formula; space group; case; theory; remark; defect formation enthalpy ΔHf [eV]
Ti₁₂PtIn₃; P4/mmm, #123; neutral V_Ti center (site 2 of 5), vs. pure elements, 32 atoms/cell; r2SCAN+SOC; doubtful: it includes the strain energy of another functional's geometry; 1.73